Calculated properties

crystal & case & theory & remark & E_sol (NH₃ in, H₂O out) [eV per N] \\
\hline
Pca2_1 Hf₀.₅Zr₀.₅O₂ (001) slab in vacuum (6 cation layers) & polar axis c, Hf and Zr in alternate planes, 1×2 cell, with 2 × (OH⁻ added on the positive face and H⁺ added on the negative face), doped with 2 N for O and 1 O vacancy per 53 Å² cell, dopants in the middle layers & one-shot HSE06 on r2SCAN+rVV10 orbitals and geometries & not checked against measurements; includes the doped film's leaving its phase & 2.316 \\